{"formula": "cadmium mercury sulfide (CdHg₂S₃)", "sg": "I4̄m2, #119", "case": "(100) face, slab thickness = 4.1 Å", "xc": "r2SCAN", "conduction band minimum below the vacuum level [eV]": 4.18}
{"formula": "Ni3Si4", "sg": "C2/m", "case": "(010) surface, 7.2 Å film", "xc": "r2SCAN", "work function [eV]": 5.06}
{"formula": "titanium vanadium carbide (Ti₂VC₃)", "sg": "I4/mmm, #139", "xc": "LDA", "electronic DOS in a window of about ±0.2 eV centered on the Fermi energy [states/eV per atom]": 0.370}
{"formula": "AgLaSrSTe₂", "sg": "Cmcm, #63", "case": "(010) face, slab thickness = 14.4 Å", "xc": "WC", "E_vac − E_VBM [eV]": 3.60}
{"formula": "strontium tantalum oxide (SrTa₄O₁₁)", "sg": "P6₃22, #182", "xc": "SevenNet-l3i5 (machine-learned potential)", "formation energy [eV/atom]": -2.96}
{"formula": "Sb₂Se₂Te", "sg": "R3m, #160", "case": "S_Se (6-fold site), site fraction 1/14", "xc": "optB88-vdW", "ΔE_sub [eV]": -0.16}
{"formula": "intermetallic MnFe₃", "sg": "P6₃/mmc, #194", "case": "(0001) face, slab thickness = 9.7 Å", "xc": "HSE06", "work function [eV]": 4.68}
{"formula": "intermetallic ZrCu₇Al₅", "sg": "C2, #5", "case": "neutral V_Cu (site 1 of 3), 26-site supercell", "xc": "HSE03", "electronic DOS in a window of about ±0.4 eV centered on the Fermi energy [states/eV per atom]": 0.275}